Computed values

compound  system  functional  remark  result
polar orthorhombic (Pca21) Hf0.25Zr0.75O2 with Ce on 6.25% of the cation sites  stress-free, one quasi-random Zr23Hf7Ce2O64 cell, uniform polarization reversal with the polar and spacer layers swapping roles  DFT (r2SCAN)  not checked against measurements  end-point energy difference of the switching path (final minus initial) at fixed dopant arrangement -1.2 meV per formula unit; half the switched polarization along c 49.3 μC/cm2
polar orthorhombic (Pca21) HfO2 with Mo on 6.25% of the cation sites and compensating vacancies on 3.12% of the cation sites  stress-free, one quasi-random Hf29Mo2O64 cell, uniform polarization reversal with the polar and spacer layers swapping roles  r2SCAN+rVV10  not checked against measurements  end-point energy difference of the switching path (final minus initial) at fixed dopant arrangement 7.3 meV per formula unit; half the switched polarization along c 56.3 μC/cm2
Ga,Nb-codoped polar orthorhombic ZrO₂ (Pca2₁) with 6.25% Ga and 6.25% Nb on the cation sites  σ = 0, one Zr₂₈Ga₂Nb₂O₆₄ SQS supercell, coherent polarization reversal with polar/spacer layer exchange  r2SCAN+rVV10  not checked against measurements  end-point energy difference of the switching path (final minus initial) at fixed dopant arrangement 8.7 meV per formula unit; half the switched polarization along c 48.3 μC/cm2
Pca2₁ ZrO₂ with 3.12% Ca on cation sites, compensated by vacancies on 1.56% of O sites  ε = +2% (biaxial), (001) film, Zr₃₁CaO₆₃ SQS supercell, uniform P reversal along the tetragonal-mediated path  DFT (r2SCAN)  not checked against measurements; the tetragonal structure is no minimum here, so the path may pass by others  end-point energy difference of the switching path (final minus initial) at fixed dopant arrangement 9.6 meV per formula unit; half the switched polarization along c 38.6 μC/cm2
polar orthorhombic (Pca21) ZrO2 with La on 6.25% of the cation sites, Si on 3.12% of the cation sites and compensating vacancies on 1.56% of the O sites  stress-free, one quasi-random Zr29La2SiO63 cell, uniform polarization reversal through the tetragonal structure  DFT (PBEsol)  not checked against measurements  end-point energy difference of the switching path (final minus initial) at fixed dopant arrangement 24.5 meV per formula unit; half the switched polarization along c 41.0 μC/cm2
yttrium- and scandium-doped Pca2_1 HfO₂ with the two dopants on 3.12% and 3.12% of the cation sites respectively and 1.56% of the O sites vacant for charge compensation  σ = 0, one Hf₃₀YScO₆₃ SQS supercell, coherent polarization reversal with polar/spacer layer exchange  DFT (LDA)  not checked against measurements  end-point energy difference of the switching path (final minus initial) at fixed dopant arrangement 19.0 meV per formula unit; half the switched polarization along c 53.2 μC/cm2
Sc,Ta-codoped polar orthorhombic ZrO₂ (Pca2₁) with 12.5% Sc and 12.5% Ta on the cation sites  σ = 0, one Zr₂₄Sc₄Ta₄O₆₄ SQS supercell, coherent polarization reversal with polar/spacer layer exchange  DFT (PBEsol)  not checked against measurements  end-point energy difference of the switching path (final minus initial) at fixed dopant arrangement 2.1 meV per formula unit; half the switched polarization along c 54.9 μC/cm2
polar orthorhombic (Pca21) Hf0.5Zr0.5O2 with V on 6.25% of the cation sites and N on 3.12% of the anion sites  stress-free, one quasi-random Hf15Zr15V2O62N2 cell, uniform polarization reversal with the polar and spacer layers swapping roles  r2SCAN+rVV10  not checked against measurements  end-point energy difference of the switching path (final minus initial) at fixed dopant arrangement 18.3 meV per formula unit; half the switched polarization along c 46.9 μC/cm2
Sc,Ta-codoped polar orthorhombic ZrO₂ (Pca2₁) with 6.25% Sc and 6.25% Ta on the cation sites  σ = 0, one Zr₂₈Sc₂Ta₂O₆₄ SQS supercell, coherent polarization reversal with polar/spacer layer exchange  r2SCAN+rVV10  not checked against measurements  end-point energy difference of the switching path (final minus initial) at fixed dopant arrangement 1.1 meV per formula unit; half the switched polarization along c 53.8 μC/cm2
AlN (wurtzite), La content 33.3% of cation sites  (0001) film with ε_xx = ε_yy = -2% in the film plane, one Al₃₂La₁₆N₄₈ SQS supercell, all dipoles reversed together via the layered hexagonal structure  r2SCAN+rVV10  not checked against measurements  end-point energy difference of the switching path (final minus initial) at fixed dopant arrangement 52.4 meV per formula unit; half the switched polarization along c 122.0 μC/cm2
Pca2₁ HfO₂ with 3.12% Mg on cation sites, compensated by vacancies on 1.56% of O sites  ε = +1% (biaxial), (111) film, Hf₃₁MgO₆₃ SQS supercell, uniform P reversal, spacer and polar layers trading places  DFT (r2SCAN)  not checked against measurements  end-point energy difference of the switching path (final minus initial) at fixed dopant arrangement 14.3 meV per formula unit; half the switched polarization along c 46.6 μC/cm2
Ce-doped polar orthorhombic HfO₂ (Pca2₁) with Ce on 6.25% of cation sites  ε = 0% (biaxial), (111) film, Hf₃₀Ce₂O₆₄ SQS supercell, uniform P reversal, spacer and polar layers trading places  r2SCAN+rVV10  not checked against measurements  end-point energy difference of the switching path (final minus initial) at fixed dopant arrangement 0.0 meV per formula unit; half the switched polarization along c 51.5 μC/cm2; spontaneous polarization along the film normal 30.0 μC/cm2